Computed values

SG4 predicts that O<sub>12</sub>Sn<sub>3</sub>SrTi<sub>4</sub> (space group Amm2) (uniaxial [010] strain of -1.5%) (remark: doubtful) has an electron effective mass of 1.26 electron masses.

r²SCAN predicts that CuF<sub>6</sub>Rb (space group R-3) (fixed RbAuF<sub>6</sub> cell) (remark: doubtful: two programs disagree under PBEsol) has an electron effective mass of 5.35 electron masses.

r2SCAN+D3(BJ) predicts that BrH<sub>3</sub>Pb (space group Cmc2<sub>1</sub>) (at 2.5 gigapascals) has an electron effective mass of 0.30 electron masses.

mBJ predicts that Ba<sub>5</sub>O<sub>15</sub>Sb<sub>3</sub>Ta (space group P3m1) has an electron effective mass of 0.51 electron masses.

r2SCAN+rVV10 predicts that F<sub>4</sub>Ge (space group C2/c) has an electron effective mass of 0.70 electron masses.

N12 predicts that Na2ZnSiS4 (space group Pc) (on the lattice of Ag2ZnSiS4) has an electron effective mass of 0.37 electron masses.

SCAN predicts that C<sub>8</sub>H<sub>6</sub>S<sub>2</sub> (space group P2<sub>1</sub>/c) (uniaxial [001] strain of +0.75%) has an electron effective mass of 2.87 electron masses.

BLYP+D3 gives K3SbO4 (space group P-43n) (-4.5% biaxial strain in the (001) plane) an electron effective mass of 0.49 electron masses.